At the rev-vdW-DF2 level, one Ta atom adsorbed on bare β-Mo2N-type tetragonal W2N(001) (remark: the same calculation in r2SCAN+rVV10 missed its lab check on metal adatoms; the surface is metastable, as it has a lower form; one such structure, met by chance) shows an adsorption energy from the isolated gas-phase atom, surface-incorporated or rearranged configuration of -8.051 eV.